Simulation summary

Compound  Space group  System  Theory  Remark  Result
diffusion of the pair of substitutional Ge and a vacancy on Al sites along the Σ3 (112)[1-10] symmetric tilt grain boundary in L12 Al3Sc  -  -  RPBE  not checked against measurements  migration barrier (along [1-10]) 1.16 eV; migration barrier (along [11-1]) 1.23 eV; migration barrier in the easiest direction minus the bulk's 0.11 eV; migration barrier in the easiest direction minus the bulk's, plus the segregation energy -0.58 eV
TaSi$_{2}$  P6$_{2}$22, hexagonal  iridium diffusion by exchange with a vacancy, on the Si sublattice, in a pair with one Si vacancy  RPBE on r2SCAN geometries  not checked against measurements; activation energies built on it missed their lab check  migration barrier (along [001]) 0.94 eV; upper bound on the migration barrier (in all three dimensions) 1.13 eV; top of the highest hop in which the guest moves (above the lowest guest-vacancy pair) 0.94 eV
Al$_{2}$Au  Fm$\bar{3}$m, cubic  tantalum diffusion by exchange with a vacancy, on the Al sublattice, in a pair with one Al vacancy  optB86b-vdW on r2SCAN geometries  not checked against measurements; activation energies built on it missed their lab check  migration barrier (in all three dimensions) 1.43 eV; top of the highest hop in which the guest moves (above the lowest guest-vacancy pair) 1.43 eV
AlOs  Pm$\bar{3}$m, cubic  molybdenum diffusion by exchange with a vacancy, starting from an Mo_Os–V_Os pair, whose minimum-energy arrangement puts Mo on the Al sublattice  PBEsol on r2SCAN geometries  not checked against measurements; an upper bound; activation energies built on it missed their lab check  migration barrier (in all three dimensions) 3.21 eV; top of the highest hop in which the guest moves (above the lowest guest-vacancy pair) 2.00 eV
TaC  Fm-3m  Pd migration by the interstitial mechanism  PBEsol on r2SCAN geometries  not checked against measurements  migration barrier (in all three dimensions) 2.52 eV; solution energy at the highest saddle (against bulk Pd) 10.91 eV; energy of the true interstitial above the lowest form, where it takes a host atom's site 0.53 eV; migration barrier as a true interstitial, never resting on a host atom's site 1.99 eV
ZrN  Fm-3m  Cd migration by the interstitial mechanism  PBEsol on r2SCAN geometries  not checked against measurements  migration barrier (in all three dimensions) 2.10 eV; solution energy at the highest saddle (against bulk Cd) 13.65 eV; energy of the true interstitial above the lowest form, where it takes a host atom's site 1.29 eV; migration barrier as a true interstitial, never resting on a host atom's site 0.81 eV
NiSi$_{2}$  Fm$\bar{3}$m, cubic  beryllium diffusion by exchange with a vacancy, on the Si sublattice, in a pair with one Si vacancy  optB86b-vdW on r2SCAN geometries  not checked against measurements; an upper bound; activation energies built on it missed their lab check  migration barrier (in all three dimensions) 1.33 eV; top of the highest hop in which the guest moves (above the lowest guest-vacancy pair) 1.25 eV
AlSc  Pm$\bar{3}$m, cubic  potassium diffusion by exchange with a vacancy, on the Sc sublattice, in a pair with one Sc vacancy  r2SCAN  not checked against measurements; the whole cell distorts, so it may depend on the cell's size; an upper bound; activation energies built on it missed their lab check  migration barrier (in all three dimensions) 1.96 eV; top of the highest hop in which the guest moves (above the lowest guest-vacancy pair) 1.29 eV
diffusion of the pair of substitutional As and a vacancy on Si sites along the coherent interface of C54 TiSi2(001) with O-terminated α-quartz SiO2(0001)  -  supercell of 1:1 surface unit cells, 0.1° in-plane rotation, -2.9% and -3.4% strain applied to SiO$_{2}$, indexed with a < b < c  r2SCAN  this method missed its lab check; an idealized interface  migration barrier (along [110]) 1.67 eV; migration barrier (in the plane, perpendicular to [110]) 1.67 eV; migration barrier in the easiest direction minus the bulk's 0.97 eV; migration barrier in the easiest direction minus the bulk's, plus the segregation energy -1.43 eV
diffusion of the pair of substitutional Co and a vacancy on Al sites in bulk CsCl-type RhAl  -  -  RPBE  not checked against measurements  migration barrier 2.38 eV
MoP  P$\bar{6}$m2, hexagonal  diffusion of interstitial silicon  HSE06 on r2SCAN geometries  not checked against measurements; a hybrid on so coarse a k-mesh is unreliable in a metal  migration barrier (along [001]) 1.05 eV
CoSi$_{2}$  Fm$\bar{3}$m, cubic  diffusion of interstitial osmium  r2SCAN  not checked against measurements  migration barrier (in all three dimensions) 2.67 eV; solution energy at the highest saddle (against bulk Os) 3.07 eV